According to r2SCAN+rVV10, an O atom (bonded to O, and to 2 Ru of the surface) of intact adsorbed O2 on Ru(0001) with 1 ML of H in fcc sites (0.99 nm⁻² coverage) (remark: at best metastable, as a reacted form is lower; a bond of the surface opens) has an internuclear distance of the oxygen-oxygen bond of 1.40 Å, a minimum O–Ru bond distance to the substrate of 2.11 Å, a d_max(O–Ru) to the surface of 2.12 Å and a z − z(top heavy atom of the adsorbate-free surface) of 1.7 Å.